Simulation summary

* F-covered Si(100)-p(2×1) with all dimers doubly occupied (one F per dimer Si), Ta atom (in C8H24N4Ta; bonded to 4 N, and to F of the surface) of reacted Ta(NMe2)5 (split into C8H24FN4Ta (with F from the slab, with no bond to the surface) and C2H6N (on Si)), adsorbed at an areal density of 0.85/nm²: PBEsol ΔSCF on r²SCAN+rVV10 geometries (remark: not checked against measurements; other products may be lower; less sure for a transition metal in a compound) core-level Ta 4f7/2 binding-energy shift (relative to Ta bonded to 5 N in gaseous Ta(NMe2)5) 0.90 eV
* HfZrO4 (P21), Sc(Zr) center, ordered alloy: DD-RSH-CAM (remark: this method missed its lab check) highest stable charge 1 e, lowest stable charge -1 e
* gaseous In(NCO)3, name: tris(isocyanato)indium: binary-encounter-Bethe (BEB) theory on G0W0 levels//ωB97X-D3(BJ) (remark: not checked against measurements) total electron-impact ionization cross section at 12 eV 0.120 Å², total electron-impact ionization cross section at 15 eV 1.33 Å², total electron-impact ionization cross section at 20 eV 4.25 Å², total electron-impact ionization cross section at 30 eV 9.40 Å², total electron-impact ionization cross section at 50 eV 14.8 Å², total electron-impact ionization cross section at 70 eV 16.7 Å²
* β-Ga2O3, (Cl(O) + Li(Ga)) complex, charge -1, on the Ga site with 4 O at 1.84 to 1.87 Å and the O site with 3 Ga at 1.84 to 1.94 Å, atom: Cl with 1 Li at 2.28 Å, 2 Ga at 2.32 Å and 5 O at 2.90 to 2.95 Å, part of the defect: HSE06 ΔSCF on r²SCAN geometries (remark: such values missed their lab check, which had only other elements) core-level Cl 2p binding-energy shift (relative to Cl on O's site at charge +1) -1.40 eV
* monoclinic HfO2 (P21/c), vanadium atom occupying a hafnium lattice site, charge 0, spin 1/2, about C1 symmetry, nucleus: Hf with 7 O at 2.04 to 2.24 Å, 3.39 Å from the atom with the most spin: HSE06 (remark: hardly checked against measurements for such a metal; the isotropic part lacks core polarization) principal ¹⁷⁷Hf hyperfine value (smallest in size) 11.1 MHz, principal ¹⁷⁷Hf hyperfine value (middle in size) 11.4 MHz, principal ¹⁷⁷Hf hyperfine value (largest in size) 12.9 MHz
* SrHfO3 perovskite (2 Nd_Sr + 1 Sr vacancy per 8 f.u.), lowest-energy configuration found, zero stress, space group Pm, pseudocubic axes with a ≤ b ≤ c: LDA (remark: the same calculation in r2SCAN+rVV10 missed its lab check) soft-mode frequency along a 91 cm-1, soft-mode frequency along b 187 cm-1, soft-mode frequency along c 261 cm-1, soft-mode share of the ionic permittivity along a 0.15, soft-mode share of the ionic permittivity along b 0.15, soft-mode share of the ionic permittivity along c 0.22
* an S vacancy near the interface of amorphous HfO2 on monolayer MoS2, 1.5 Å into the monolayer MoS2 from interface 1, at a site bonded to 3 Mo: r²SCAN+rVV10 (remark: one site in one model; a nearby site is lower; a lower state of another sort isn't counted; a broken-symmetry spin state; the same calculation in HSE06 missed its lab check) effective correlation energy U (charge -1) 0.52 eV, effective correlation energy U (charge -2) 0.68 eV
* amorphous gallium-zinc oxide (5:1 Ga:Zn), O atom (bonded to 3 Ga at 1.84 to 1.98 Å), defect-free quenched configuration #5: LAK on r²SCAN geometries (remark: such values missed their lab check; a learned potential made the glass; the sign means little, as η is near 1) quadrupole coupling C_Q of ¹⁷O 4.22 MHz
* clean bixbyite In2O3(111) surface, O atom (bonded to C, and to In of the surface) of intact adsorbed acetic acid, adsorbed at an areal density of 0.56/nm²: r²SCAN ΔSCF on r²SCAN+rVV10 geometries (remark: at best metastable, as a reacted form is lower) core-level O 1s binding energy (from the vacuum level of the adsorbate-free surface, calibrated to one measured line) 535.19 eV, core-level O 1s binding-energy shift (relative to the substrate's own line) 0.25 eV, initial-state part of the O 1s shift (relative to the substrate's own line) -0.89 eV, final-state (screening) part of the O 1s shift (relative to the substrate's own line) 1.14 eV
* α-quartz SiO2 (P3221), Tc on Si's site, charge 0, spin 1/2, about C2 symmetry, nucleus: O with 2 Si at 1.61 Å, 3.95 Å from the atom with the most spin, mean of 2 alike: HSE06 (remark: the ground state is unsure) isotropic ¹⁷O hyperfine coupling a -0.43 MHz, axial ¹⁷O hyperfine coupling b (A∥ = a + 2b) -0.35 MHz, quadrupole coupling eQVzz/h of ¹⁷O -5.38 MHz, field-gradient asymmetry η 0.25, net spin on the atom (in its Voronoi cell) 0.001 electrons, net p spin on the atom (in its PAW sphere) 0.001 electrons
* bare wurtzite ZnO(10-10), reaction InMe2* → InMe* + Me* (further dissociation; following InMe3 → InMe2* + Me*; the grafted In is bonded to two O of the surface), 1.34 nm² cell: rev-vdW-DF2//r²SCAN+rVV10 (remark: not checked against measurements) reaction energy 0.57 eV, reaction energy (to the product, at the best site found) 0.59 eV
* amorphous InGaZnO4 with 6.9 OH per nm², band of the Si-O stretch of O bonded to Ga and Si (one mode per cell) at the reacting site before the step O-SiH2(NEt2)* + H2O → O-SiH2(OH)* + HNEt2 (earlier: SiH2(NEt2)2 binds at O-H and loses NEt2 as HNEt2), 1.2 nm² cell: r²SCAN+rVV10 (remark: such values missed their lab check in r2SCAN+rVV10; one small patch, and a learned potential made the glass) harmonic wavenumber 977 cm-1, harmonic wavenumber with D in place of H 961 cm-1
* Al7BN8 (Cm), Ba(Al) center, ordered alloy, Wyckoff position 4b, coordinated by 4 N at an average distance of 1.90 Å: HSE06 (remark: a lower state may be missing; not checked against measurements) highest stable charge 3 e, lowest stable charge -1 e
* the reaction 13 ZrSi2(s) + Zr(CH3)2Cp2(g) → 14 ZrSi(s) + 12 SiC(s) + 8 H2(g): r²SCAN+rVV10//rev-vdW-DF2 (remark: this method missed its lab check, putting depositions too far uphill) electronic reaction energy -7.31 eV, reaction free energy with each gas at 1 bar (200 °C) -11.67 eV, reaction free energy with each gas at 1 bar (300 °C) -12.25 eV, reaction free energy with each gas at 1 bar (400 °C) -12.83 eV
* O vacancy plus added NH near the interface between amorphous SiO2 and the amorphous InGaZnO4 beneath it, depth in a-SiO2 = 1.6 Å, relative to interface 1: HSE06 (remark: one site in one model; one charge is only metastable; the passivant doesn't stay bonded at the defect; this method missed its lab check) transition level above valence band of amorphous InGaZnO4 (+1/0) -0.26 eV
* bare Ir(111) surface, ordered monolayer of the sulfonic acid C12H26O3S (R-SO3H → RSO3* + ½ H2, R = dodecyl): optB88-vdW on rev-vdW-DF2 geometries (remark: this kind of calculation missed its lab check) packing density with the lowest energy per molecule (out of 3.93, 4.49 and 5.24) 3.93 molecules/nm²
* normal La-O bond near the interface of a-La2O3 on a-SiO2, 0.1 Å into the amorphous SiO2 from interface 1, total charge 0, reaction: La-O + H2O → La-OH + H-O: r²SCAN+rVV10 (remark: one path at one site in one model; the bonds that change differ from those named; an end point may not be fully relaxed; not checked against measurements) forward barrier 2.70 eV, reverse barrier 0.16 eV, reaction energy (final less initial state) 2.54 eV
* m-ZrO2, Au(Zr) center, M_tot = 0 μ_B at q = -1, M_tot = 1 μ_B at q = -2: r2SCAN (remark: such values missed their lab check) relaxation energy (charge -1, from the geometry of charge -2) 1.15 eV, Huang Rhys factor (charge -1, from the geometry of charge -2) 23, effective phonon energy (charge -1, along the -1/-2 configuration coordinate) 45 meV, relaxation energy (charge -2, from the geometry of charge -1) 1.16 eV, Huang Rhys factor (charge -2, from the geometry of charge -1) 25, effective phonon energy (charge -2, along the -1/-2 configuration coordinate) 40 meV
* TaN (P-6m2), interstitial Os: PBEsol on r²SCAN geometries (remark: not checked against measurements) solution energy (against bulk Os) 13.02 eV
* cubic InP (F-43m), (Be(In) + V(P)) complex, charge 0, atom: P with 1 Be at 2.14 Å and 3 In at 2.57 to 2.58 Å, 2.1 Å from the defect: HSE06 ΔSCF on r²SCAN geometries (remark: such values missed their lab check, which had only other elements; one k-point can split like atoms by about 0.3 eV) core-level P 2p binding-energy shift (relative to the perfect crystal) -0.10 eV
* slab model of the orthorhombic Pca21 HfO2 (100) surface (free-standing, 6 cation layers), P along c, 1×2 supercell, clean faces, 1 Ti_Hf per 51 Å² cell, dopants in the subsurface cation layer: r²SCAN+rVV10 (remark: not checked against measurements) mean change on doping in the bond vectors of cation layer 1 (counted from the face near the dopants) 0.10 Å, mean change on doping in the bond vectors of cation layer 2 (counted from the face near the dopants) 0.15 Å, mean change on doping in the bond vectors of cation layer 3 (counted from the face near the dopants) 0.04 Å, mean change on doping in the bond vectors of cation layer 4 (counted from the face near the dopants) 0.02 Å, mean change on doping in the bond vectors of cation layer 5 (counted from the face near the dopants) 0.01 Å, mean change on doping in the bond vectors of cation layer 6 (counted from the face near the dopants) 0.01 Å
* reaction Ti(CH3CH(CH3)O)2* → Ti(CH3CH(CH3)O)* + CH3CH(CH3)O* on Si/Ti-terminated Ti5Si3(0001): rev-vdW-DF2 (remark: the saddle has no imaginary mode on a rigid slab; the program warned about an electronic state) Ti-O distance in the transition state (breaking bond) 3.40 Å, net Bader charge on the adsorbate in the transition state -0.16 e, zero-point correction to the forward barrier -0.03 eV
* adsorbed atomic I on Si-terminated NbSi2(10-12) precovered with 9.1 × 10¹⁴ Cl atoms/cm², 1.53 nm² of surface per periodic cell: r²SCAN+rVV10//rev-vdW-DF2 (remark: the same calculation in rev-vdW-DF2 missed its lab check on clean surfaces; the surface itself rearranges; the layer rearranges into a higher form than its reference, and a lower one may exist; the layer has a lower arrangement that the search missed; the search may have missed a lower arrangement of the layer; may include a further rebuilding of the surface) adsorption energy (negative if bound) -1.65 eV, change in adsorption energy from the clean surface (positive if weaker) 1.24 eV
* diamond-cubic Ge (Fd-3m), (C(Ge) + V(Ge)) complex, at the measured lattice, charge -1, spin 1/2, about Cs symmetry, nucleus: Ge with 4 Ge at 2.44 to 2.45 Å, 6.43 Å from the atom with the most spin: DD-PBE0 on HSE06 geometries (remark: sensitive to the k-mesh) net spin on the atom (in its Voronoi cell) 0.011 electrons